{"compound": "chalcopyrite ZnSnSb2", "system": "at 1 GPa", "method": "DFT-r2SCAN", "lattice constant a [Å]": 6.270, "unit-cell edge length c [Å]": 12.58, "ρ [g cm⁻³]": 5.741, "average nearest-neighbor distance [Å]": 2.674, "distance from zinc to the closest atom in its first coordination shell [Å]": 2.626, "longest Zn–X distance (X = first-shell neighbor) [Å]": 2.626, "measured": "ZnSnSb2 (chalcopyrite, I-42d) at ambient pressure: a = 6.273, c = 12.546 Å (298 K), density 5.752 g/cm³ (X-ray)"}
{"compound": "Cr9FeSi6", "space_group": "I4/m", "method": "DFT-PBE", "lattice constant a [Å]": 5.968, "unit-cell edge length c [Å]": 10.90}
{"compound": "MoB2", "space_group": "P63/mmc", "system": "at 16 GPa", "method": "DFT-PBEsol", "lattice constant a [Å]": 2.948, "unit-cell edge length c [Å]": 13.70, "ρ [g cm⁻³]": 7.572, "average nearest-neighbor distance [Å]": 1.901, "distance from boron to the closest atom in its first coordination shell [Å]": 1.702, "longest B–X distance (X = first-shell neighbor) [Å]": 1.816, "measured": "MoB2 (C32, P6/mmm) at ambient pressure: density 7.9 g/cm³"}
{"compound": "Fe2RhNi", "space_group": "P4/mmm", "system": "+1.5% uniaxial strain along [001]", "method": "DFT-PBE", "lattice constant a [Å]": 3.004, "unit-cell edge length c [Å]": 11.17, "ρ [g cm⁻³]": 9.004, "average nearest-neighbor distance [Å]": 2.525, "distance from iron to the closest atom in its first coordination shell [Å]": 2.470, "longest Fe–X distance (X = first-shell neighbor) [Å]": 2.612}
{"compound": "V3MnP3", "space_group": "C2/m", "method": "DFT-PBE", "lattice constant a [Å]": 13.10, "lattice constant b [Å]": 3.198, "unit-cell edge length c [Å]": 8.700, "∠(a, c) of the conventional cell [degrees]": 99.40}
{"compound": "SnSi6Ge7", "space_group": "R3", "system": "-1.6% biaxial strain in the (0001) plane", "method": "DFT-PBEsol", "lattice constant a [Å]": 10.36, "unit-cell edge length c [Å]": 9.818, "ρ [g cm⁻³]": 4.344, "average nearest-neighbor distance [Å]": 2.392, "distance from germanium to the closest atom in its first coordination shell [Å]": 2.371, "longest Ge–X distance (X = first-shell neighbor) [Å]": 2.607}
{"compound": "rock-salt TaC", "method": "DFT-PBE", "lattice constant a [Å]": 4.478, "ρ [g cm⁻³]": 14.27, "average nearest-neighbor distance [Å]": 2.239, "distance from carbon to the closest atom in its first coordination shell [Å]": 2.239, "longest C–X distance (X = first-shell neighbor) [Å]": 2.239, "measured": "a = 4.455 Å (B1 (NaCl), MC_x), density 14.5 g/cm³ (fcc)"}
{"compound": "Sb2Ni2Al2O9", "space_group": "Pbam", "method": "PBE+U", "lattice constant a [Å]": 8.009, "lattice constant b [Å]": 8.287, "unit-cell edge length c [Å]": 5.926}